Computed values

| Compound | System | Method | Remark | Binding energy E$_{b}$ of the cobalt 2p3/2 level with respect to the Fermi energy after calibration to one experimental line [eV] |
|---|---|---|---|---|
| bare Co(0001) slab | surface Co atom (bonded to 9 Co, and to Ru of the adsorbate; 0.1 Å below the adsorbate-free surface's top heavy atom) beside the adsorbed product of the step Ru(dmbd)(CO)3 → Ru(dmbd)(CO)2* + CO* (dmbd = 2,3-dimethylbutadiene), 1.19 nm⁻² coverage | r2SCAN ΔSCF on r2SCAN+rVV10 geometries | its lab check passed, but had no case like this; its calibration, in a metal, may not carry over; the product may have lower forms; about the mean of a spin-split line | 778.44 |